Simulation summary

We ran r2SCAN on hexagonal gadolinium(III) hydroxide and found that its DOS effective mass md* of the conduction band is 0.60 mₑ, its effective conduction band density of states (300 K) is 1.2e+19 cm⁻³, its energy difference from the first conduction band to the next with the same spin is 0.62 eV, its effective mass (holes) is 1.4 mₑ, its valence band DOS mass is 1.6 mₑ and its 300 K effective density of valence-band states NV is 4.9e+19 cm⁻³.
When tetragonal SrAgSF in P4/nmm is calculated with r2SCAN, the DOS effective mass md* of the conduction band is 0.40 mₑ, the effective conduction band density of states (300 K) is 6.2e+18 cm⁻³, the energy separation to the next conduction band is 2.26 eV, the effective mass (holes) is 1.2 mₑ, the valence band DOS mass is 3.9 mₑ and the 300 K effective density of valence-band states NV is 1.9e+20 cm⁻³.
When RbK2CoO4 in I-42m is calculated with r2SCAN+U, the DOS effective mass md* of the conduction band is 9.8 mₑ, the effective conduction band density of states (300 K) is 7.7e+20 cm⁻³, the energy difference from the first conduction band to the next with the same spin is 0.00 eV, the valence band DOS mass is 35 mₑ, the 300 K effective density of valence-band states NV is 5.2e+21 cm⁻³ and the valence-band separation Ev1 − Ev2 within the VBM spin channel is 0.00 eV.
When Rb3Sc2PuS6 in C2/m is calculated with r2SCAN+rVV10, the DOS effective mass md* of the conduction band is 8.1 mₑ, the effective conduction band density of states (300 K) is 5.8e+20 cm⁻³, the energy difference from the first conduction band to the next with the same spin is 0.01 eV, the separation between the spin-up and spin-down conduction band minima is 0.19 eV, the effective mass (holes) is 43 mₑ and the valence band DOS mass is 13 mₑ.
When trigonal Cs3CaHg2Cl9 in P-3m1 is calculated with r2SCAN+rVV10, the DOS effective mass md* of the conduction band is 0.30 mₑ, the effective conduction band density of states (300 K) is 4.2e+18 cm⁻³, the energy separation to the next conduction band is 2.91 eV, the effective mass (holes) is 1.7 mₑ, the valence band DOS mass is 5.6 mₑ and the 300 K effective density of valence-band states NV is 3.3e+20 cm⁻³.
When monoclinic Na2NpSe3 in C2/m is calculated with r2SCAN+rVV10, the DOS effective mass md* of the conduction band is 18 mₑ, the effective conduction band density of states (300 K) is 2e+21 cm⁻³, the energy difference from the first conduction band to the next with the same spin is 0.07 eV, the effective mass (holes) is 11 mₑ, the valence band DOS mass is 9.0 mₑ and the 300 K effective density of valence-band states NV is 6.8e+20 cm⁻³.
We ran r2SCAN+U on tetragonal ZnMnSi4O10 in P4/ncc and found that its DOS effective mass md* of the conduction band is 0.55 mₑ, its effective conduction band density of states (300 K) is 1e+19 cm⁻³, its energy difference from the first conduction band to the next with the same spin is 0.50 eV, its effective mass (holes) is 11 mₑ, its valence band DOS mass is 8.9 mₑ and its 300 K effective density of valence-band states NV is 6.6e+20 cm⁻³.
We ran r2SCAN+rVV10 on monoclinic C11H9ClCuN9 in P21/m and found that its DOS effective mass md* of the conduction band is 6.2 mₑ, its effective conduction band density of states (300 K) is 3.9e+20 cm⁻³, its energy difference from the first conduction band to the next with the same spin is 0.00 eV, its effective mass (holes) is 12 mₑ, its valence band DOS mass is 7.7 mₑ and its 300 K effective density of valence-band states NV is 5.3e+20 cm⁻³.